| compound | symmetry | functional | heat of formation [eV atom⁻¹] |
|---|---|---|---|
| NbAg2Cu | P4/mmm | HSE06 hybrid DFT | 0.49 |